Calculated properties

compound, space group, system, functional, result
orthorhombic silicon(IV) sulfide, -, -, LDA, calculated minimum direct energy gap 2.891 eV
Nb3Mo4, No. 160, -, PBEsol, elastic stiffness coefficient c33 334.5 GPa; elastic stiffness coefficient c44 121.0 GPa; Poisson's ratio (Hill) 0.320; longitudinal sound velocity v_l (polycrystalline) 6.165 km/s; transverse elastic wave velocity in the polycrystal 3.174 km/s; Debye temperature (elastic) 418.7 K
Lu2RuNi3, No. 166, "(10-10) biaxial strain, ε = -1.2%", PBEsol, lowest zone-centre optic mode frequency (negative when imaginary) 104.1 1/cm
GaAl2PSb2, No. 156, -, r²SCAN, formation energy -0.28 eV per atom